GaAlY<sub>2</sub>O<sub>6</sub> in R-3, No. 148 was studied in DFT (PBE), where its crystallographic density D<sub>x</sub> equals 5.659 g/cm³, its average nearest-neighbor distance ⟨d<sub>NN</sub>⟩ equals 1.983 Å, its a equals 5.402 Å, its lattice parameter c equals 12.90 Å, its Al–neighbour distance averaged over the 6 closest atoms equals 1.911 Å and its Ga–neighbour distance averaged over the 6 closest atoms equals 1.994 Å.

Within DFT-LDA, a free-standing 2D crystal of Fe<sub>2</sub>PBr in P4mm, No. 99 (2 layers) (remark: doubtful) is found to have an E<sub>vac</sub> − E<sub>F</sub> of 5.58 eV.

NiPdFeMn (110) in P4mm, No. 99 (7.6 Å film) was studied in optB88-vdW (remark: doubtful: it includes the strain energy of another functional's geometry), where its surface energy equals 1.98 J/m2.

Within HSE06@PBE, a sheet of In2SeS in P3m1 (3 layers) (remark: doubtful) is found to have a valence band maximum below the vacuum level of 6.19 eV.

Cd4MgZnSe2Te4 in P3m1 was studied in DFT (PBE), where its average electron effective mass equals 0.08 m₀.

The (010) surface of Ba2Sn in Pnma (8.5 Å film) was studied in DFT (PBE), where its E<sub>vac</sub> − E<sub>F</sub> equals 2.63 eV.

Within DFT (PBEsol), the point defect Vac<sub>Cl</sub><sup>×</sup> in calcium dichloride in Fm-3m, No. 225 (24-atom cell) is found to have a total spin magnetic moment of the cell of 1 μB and a largest on-site spin moment of 0.042 μB.

Within DFT (PBEsol), the point defect W<sub>Ta</sub> in C15 V<sub>2</sub>Ta in Fd-3m, No. 227 (1 in 8) is found to have a density of states within about 0.4 eV of the Fermi energy of 1.250 states/eV per atom.